Q: What does HSE06 on r2SCAN geometries give for an O vacancy holding one H (charge 0; as H on metal; the missing O was bonded to 1 In and 2 Ga; nearest metals Ga at 1.9 Å, In at 2.2 Å, Ga at 2.3 Å, Ga at 3.1 Å and Ga at 3.5 Å) in amorphous In-Ga-O with In:Ga = 1:5 (remark: not checked against measurements; a learned potential made the glass; this form is never the stable one in HSE06)?
A: The rms width of the whole ESR spectrum from In, Ga and H hyperfine coupling is 399.2 mT, the standard deviation of the full EPR spectrum due to In, Ga and H hyperfine splittings excluding the largest-contributing nucleus is 20.4 mT and the participation ratio P of the spin distribution (~180-atom cell, whole cell = 1) is 0.033.